Computed values

Ca₂Si₃O₈ (C2/m) / HSE / formation energy: -3.0 eV/atom
BaCaAg2Te2F2 (P4mm) / PET-MAD-S 1.6 (machine-learned potential) / formation energy: -2.1 eV/atom
Ba₂Sr₂SnGeS₈ (Pm) / r²SCAN / formation energy: -1.7 eV/atom
Zr4TiC4 (I4/m) / PET-OMat-S (machine-learned potential) / formation energy: -0.8 eV/atom
PuGe₂ (P6/mmm) / GGA-PBEsol (remark: not the ground state) / formation energy: -0.5 eV/atom
CoPt₆Ni₅ (Immm) / N12 (remark: doubtful: it includes the strain energy of another functional's geometry) / formation energy: -0.1 eV/atom
α-Zn₂V₂O₇ (C2/c) / GGA-PBEsol / formation energy: -2.1 eV/atom
Co₂Pt₂Ni₃ (Cmmm) / GGA-PBEsol / formation energy: 0.0 eV/atom
CdWSe₄ (P2/c) / GGA-PBEsol / formation energy: -0.2 eV/atom
Sc5Ag4Li (P4/mmm) / GGA-PBEsol / formation energy: -0.2 eV/atom
Sr₄Rh₃P (Pmm2) / PET-OMat-S (machine-learned potential) / formation energy: -0.5 eV/atom
Y₄Ir₃Au (P4/mmm) / GGA-PBEsol / formation energy: -0.8 eV/atom
HfIrSi₅ (P4/mmm) / r²SCAN / formation energy: 0.0 eV/atom
MgHg3Se4 (R3m) / r²SCAN / formation energy: -0.5 eV/atom
VCu3 (P63/mmc) / r²SCAN / formation energy: 0.1 eV/atom
SrGa₆ (P4/mmm) / r²SCAN / formation energy: -0.3 eV/atom
V₃Cr₃Ge₂ (R32) / GGA-PBEsol (remark: doubtful: it includes the strain energy of another functional's geometry) / formation energy: -0.3 eV/atom
Cs₂SnF₆ (Fm3̄m) / DFT-LDA / formation energy: -3.1 eV/atom
Pt5CuP (P4/mmm) / SevenNet-l3i5 (machine-learned potential) / formation energy: -0.3 eV/atom
Hg₂Sn₂AsSb₃ (C2) / vdW-DF2 / formation energy: 0.1 eV/atom
CaMg₃Ti₄N₈ (P1) / r²SCAN / formation energy: -1.6 eV/atom
Sn₃Hg₃Se₅Te (P4mm) / PET-OMAD-S (machine-learned potential) / formation energy: -0.3 eV/atom
OsS₂I₁₂ (C2/m) / vdW-DF-C09 (remark: doubtful: it includes the strain energy of another functional's geometry) / formation energy: -0.6 eV/atom
Sr2CdAsSb (Cmc21) / MS-PBEl (remark: doubtful: it includes the strain energy of another functional's geometry) / formation energy: -0.9 eV/atom
TlAsP₂Te₆ (P2₁) / GGA-PBEsol / formation energy: 0.1 eV/atom
Al₂CO (R3̄m) / MACE-MPA-0 (machine-learned potential) / formation energy: -1.2 eV/atom
CaHfN₂ (P4/nmm) / DFT-LDA / formation energy: -1.7 eV/atom
Dy₂O₂Se (P3̄m1) / r²SCAN (remark: doubtful: it includes the strain energy of another functional's geometry) / formation energy: -3.3 eV/atom
Ca₃Ga₂O₆ (I4/mmm) / LAK / formation energy: -2.7 eV/atom
GaAlBi₂ (Pmm2) / PET-OMAD-S (machine-learned potential) / formation energy: 0.1 eV/atom
TaW₃S₄Se₄ (Imm2) / r2SCAN+D3(BJ)+SOC (remark: doubtful: it includes the strain energy of another functional's geometry) / formation energy: -0.8 eV/atom
VRe2 (Fd-3m) / MACE-MPA-0 (machine-learned potential) / formation energy: 0.2 eV/atom